{"formula": "cubic ZnTe(110)/chalcopyrite AgAlTe2(110) heterojunction", "xc": "r2SCAN+rVV10", "remark": "not checked against measurements", "valence offset (film less substrate) [eV]": -0.02, "conduction offset (film less substrate) [eV]": -0.02}
{"formula": "orthorhombic Na2PtO2(001)/cubic CaO(100) heterojunction", "xc": "r2SCAN+rVV10 with HSE06 band edges", "valence offset (film less substrate) [eV]": 0.97, "conduction offset (film less substrate) [eV]": -1.15}
{"formula": "F-43m TiNiSn(110) on P-4m2 AlInAs2(100) [zincblende (110)]", "xc": "r2SCAN+rVV10 with HSE06 band edges", "valence offset (film less substrate) [eV]": 0.67, "conduction offset (film less substrate) [eV]": -0.14}
{"formula": "orthorhombic FeP2(010)/monoclinic Y2Si2O7(110) heterojunction", "xc": "r2SCAN+rVV10 with HSE06 band edges", "valence offset (film less substrate) [eV]": 2.32, "conduction offset (film less substrate) [eV]": -2.68}
{"formula": "P-4m2 Ga2AsP(001) [zincblende (100)] on F-43m CuBr(100), fit 2", "xc": "HSE06 hybrid DFT", "remark": "not checked against measurements", "valence offset (film less substrate) [eV]": 0.88, "conduction offset (film less substrate) [eV]": 0.46}
{"formula": "B3 AlSb(111)B/cubic InAs(111)A heterojunction, coincidence cell 4", "lab value": "the interface of AlSb with InAs: valence band offset 0.13 eV (AlSb's edge is the higher, (001) face), conduction band offset 1.35 eV (AlSb's edge is the higher, InAs Gamma minimum to AlSb X minima)", "xc": "HSE06 hybrid DFT", "remark": "not checked against measurements", "valence offset (film less substrate) [eV]": 0.29, "conduction offset (film less substrate) [eV]": 1.55}
{"formula": "α-SrBr2(110)/rhombohedral CdCN2(01-12) heterojunction", "xc": "r2SCAN+rVV10 with HSE06 band edges", "valence offset (film less substrate) [eV]": -1.40, "conduction offset (film less substrate) [eV]": 0.51}
{"formula": "tetragonal InGaSb2(100) [zincblende (110)]/chalcopyrite-type ZnSnSb2(110) heterojunction", "xc": "HSE06 hybrid DFT", "remark": "not checked against measurements", "valence offset (film less substrate) [eV]": 0.00, "conduction offset (film less substrate) [eV]": -0.24}
{"formula": "P3221 SiO2(10-10) on Pnma LaFeO3(110)", "xc": "r2SCAN+rVV10 with HSE06 band edges", "valence offset (film less substrate) [eV]": -1.93, "conduction offset (film less substrate) [eV]": 2.27}
{"formula": "Fd-3m Ge(110) on F-43m InSb(110)", "lab value": "the interface of Ge with InSb: valence band offset 0 eV (in size), conduction band offset 0.5 eV (in size, (110) face, amorphous Ge overlayer, photoemission)", "xc": "r2SCAN+rVV10 with HSE06 band edges", "valence offset (film less substrate) [eV]": 0.41, "conduction offset (film less substrate) [eV]": 0.99}
{"formula": "tetragonal BaTiO3(110)/B1 CdO(100) heterojunction", "xc": "r2SCAN+rVV10 with HSE06 band edges", "valence offset (film less substrate) [eV]": -1.29, "conduction offset (film less substrate) [eV]": 1.11}
{"formula": "cubic CdSe(100)/cubic CuI(100) heterojunction, coincidence cell 2", "xc": "r2SCAN+rVV10", "remark": "not checked against measurements", "valence offset (film less substrate) [eV]": -1.59, "conduction offset (film less substrate) [eV]": -2.20}